DFT results

* one adsorbed Y atom on the bare (10-10) surface of GaN: rev-vdW-DF2 (remark: the same calculation in r2SCAN+rVV10 missed its lab check on barriers; the adatom is metastable, as it's lower once it enters or rearranges the surface) hopping diffusion barrier in the easiest direction 0.897 eV, hopping diffusion barrier in the second easiest direction 2.979 eV
* Ru2Al3 (I4/mmm), vacancy-mediated migration of Nb, substituting for Al, as a complex with a vacant Al site: r²SCAN (remark: not checked against measurements; a lower, disordered structure isn't counted; an upper bound; activation energies built on it missed their lab check) migration barrier (within the (001) plane) 1.36 eV, upper bound on the migration barrier (in all three dimensions) 4.00 eV, top of the highest hop in which the guest moves (above the lowest guest-vacancy pair) 1.17 eV
* clean Pt(111) single-crystal surface, ordered monolayer of the carboxylic acid C11H5F17O2 (R-COOH → RCOO* + ½ H2, R = 1H,1H,2H,2H-perfluorodecyl), areal density 2.5 nm⁻², 1-molecule supercell: rev-vdW-DF2 (remark: this kind of calculation missed its lab check; such changes were mostly too negative) change in work function on coating 0.00 eV
* α-phase Ga2O3 (space group R-3c) with 3.12% of the Ga atoms replaced by Ta (1.3×10²¹ cm⁻³), neutral dopants repeated periodically, r2SCAN lattice constants of the undoped host, site symmetry 1, SOC neglected: r²SCAN (remark: the same calculation in HSE06 missed its lab check; another form is close in energy, and other methods may prefer it) optical effective mass (undoped host with as many electrons in rigid bands) 0.438 m_e, unscreened plasma energy (undoped host with as many electrons in rigid bands) 2.02 eV
* Ga2O3 (R-3c), corundum-type structure, in tension along [0001], other stresses relaxed: RPBE (remark: the same calculation in r2SCAN missed its lab check; in r2SCAN an instability sets in before the peak) ideal tensile strength (first peak of the true stress) 35.1 GPa
* hydroxyl-covered m-HfO2(-111) with terminal OH at 2.3/nm², bridging OH at 2.3/nm² and H2O at 2.3/nm², surface O atom (bonded to 3 Hf, and to Ta of the adsorbate; 1.2 Å below the adsorbate-free surface's top heavy atom) beside the adsorbed product of the step O-H* + Ta(NMe2)5 → O-Ta(NMe2)4* + HNMe2, surface coverage 0.76 nm⁻²: r2SCAN+rVV10 (remark: the product may have lower forms) shortest bond length O-Hf 2.21 Å, longest bond length O-Hf 2.49 Å, bond length O-Ta (to the adsorbate) 2.17 Å
* gaseous Al(OH)(Me-amd)2⁺, doublet, cation of: bis(N,N'-dimethylacetamidinato)(hydroxo)aluminium: ωB97X-D3(BJ) largest N-Al-O angle 133 degrees
* Ni(111) surface with an adatom, reaction Ni(CO)4* → Ni(CO)4(g) at the added Ni atom (originally bonded to 3 Ni), simulation cell with a 1.30 nm² cross-section parallel to the surface: rev-vdW-DF2//r2SCAN+rVV10 (remark: not checked against measurements; a state may be metastable) desorption energy of the etch product 2.60 eV
* surface reaction SiHI2_ads → SiHI_ads + I_ads on C54-type TiSi2(131) terminated by both Si and Ti atoms (axis convention a < b < c): optB88-vdW//rev-vdW-DF2 (remark: not checked against measurements) reaction energy (each species adsorbed separately) -0.75 eV
* gas-phase addition of NH3 to CrO2Cl2 to form Cr(NH2O)(OH)Cl2: r2SCAN-D4//ωB97X-D3(BJ) (remark: not checked against measurements; part of the path wasn't followed, so the barrier may be higher) transition-state enthalpy at 298 K (relative to the separated reactants, triplet path, step 2 of 2) 87.0 kJ/mol
* AlN, (Ca_Al + Zr_Al) complex, charge +1, spin 1/2, about C1 symmetry, nucleus: N with 3 Al at 1.90 to 1.94 Å and 1 Ca at 2.19 Å, with the most spin: r2SCAN on HSE06 geometries (remark: in a test radical the isotropic part was over 25% off the all-electron value) isotropic ¹⁴N hyperfine coupling a 42.8 MHz, axial ¹⁴N hyperfine coupling b (A∥ = a + 2b) 33.3 MHz
* stibnite Sb2S3 (Pnma), In_Sb defect, 4c Wyckoff site, 5 S neighbors, mean distance 2.70 Å: HSE transition level above valence band (0/-2) 1.48 eV, transition level below conduction band (0/-2) 0.35 eV